DFT results

Calculations on a (010)-oriented monoclinic ordered Cd0.5Zn0.5Se0.75Te0.25 surface in #8 (4.2 Å thick) with PBE+D3 (remark: doubtful: it includes the strain energy of another functional's geometry) yield a γ_surf of 0.3 J/m^2.
Calculations on a (100)-oriented tetragonal FeLiP surface in #129 (9.1 Å thick) with WC (remark: doubtful: it includes the strain energy of another functional's geometry) yield a γ_surf of 1.8 J/m^2.
With r²SCAN, we obtain for a (010)-oriented orthorhombic GeSi4C surface in #44 (7.3 Å thick) (remark: doubtful: it includes the strain energy of another functional's geometry) a γ_surf of 1.5 J/m^2.
With PW91, we obtain for a (001)-oriented rock salt ZrN surface (18.2 Å thick) (remark: doubtful: it includes the strain energy of another functional's geometry) a γ_surf of 1.4 J/m^2.
Calculations on a (100)-oriented orthorhombic AlNiPtAs surface in #31 (7.4 Å thick) with LDA (remark: doubtful: it includes the strain energy of another functional's geometry) yield a γ_surf of 1.5 J/m^2.
Calculations on the (111) surface of NiTi2 in Fm-3m (6.8 Å film) with MEAM (force field) yield a γ_surf of 2.3 J/m^2.
Calculations on a (100)-oriented orthorhombic Rb4PCl surface in #31 (10.7 Å thick) with PET-OMat-S (machine-learned potential) yield a γ_surf of 0.1 J/m^2.
With r²SCAN, we obtain for a (100)-oriented orthorhombic Ga2BAsSb2 surface in #44 (7.9 Å thick) (remark: doubtful: it includes the strain energy of another functional's geometry) a γ_surf of 0.5 J/m^2.
With rSCAN, we obtain for a (110)-oriented GaAs surface (10.2 Å thick) (remark: doubtful: it includes the strain energy of another functional's geometry) a γ_surf of 0.7 J/m^2. In the lab, it shows a surface energy of 0.86 J/m² (zinc-blende, (110) face).
Calculations on the (100) surface of ScNbSi2 in Pmn21 (9.2 Å film) with PET-OMAD-S+D3(BJ) (machine-learned potential) yield a γ_surf of 2.6 J/m^2.
With r²SCAN, we obtain for a (100)-oriented Pt2Mo-type Ni2V surface (3.7 Å thick) a γ_surf of 2.8 J/m^2.
Calculations on a (11-20)-oriented hexagonal Ga2Y surface in #191 (6.4 Å thick) with PBE yield a γ_surf of 1.2 J/m^2.